First-principles data

crystal	system	functional	¹¹B Fermi contact term A_iso [MHz]	¹¹B anisotropic hyperfine constant b (A∥ = a + 2b) [MHz]	boron-11 quadrupole coupling constant (QCC) [MHz]	Voronoi spin population of the atom [electrons]
cubic boron nitride	complex of carbon incorporated on the boron sublattice and carbon incorporated on the nitrogen sublattice, charge +1, spin 1/2, about Cs symmetry, nucleus: B with 3 N at 1.53 to 1.54 Å and 1 C at 1.72 Å, 1.72 Å from the atom with the most spin	PBEsol on HSE06 geometries	5.22	7.06	0.36	0.062